Calculated properties

Within optB88-vdW, a sheet of Bi2OS2 (space group P4/nmm) (2 layers) is found to have an ionization potential (IP) of 5.28 eV.
The (110) surface of ZnSnSb2 (space group I-42d) (8.9 Å film) was studied in HSE06, where its ionization potential (IP) equals 4.87 eV.
Within GGA-PBE, a neutral O vacancy in a sheet of LiOH (supercell of 24 atoms) (remark: doubtful) is found to have an ionization potential (IP) of 4.93 eV.
The (010) surface of Sr2Si (space group Pnma) (10.2 Å film) was studied in HSE06@PBE, where its ionization potential (IP) equals 2.78 eV.
Within r2SCAN+D3(BJ), an atomically thin sheet of Bi2InSbTe6 (space group Pm, no. 6) (1 layer thick) (remark: doubtful) is found to have an ionization potential (IP) of 5.51 eV.
Within GGA-PBEsol, an atomically thin sheet of SrBiS2F is found to have an ionization potential (IP) of 5.16 eV.
A sheet of Sb4S3Se3 (space group Pm) (1 layer) was studied in LDA (remark: doubtful), where its ionization potential (IP) equals 5.47 eV.
The (11-20) surface of ScInN2 (space group R-3m) (9.9 Å film) was studied in HSEsol, where its ionization potential (IP) equals 4.92 eV.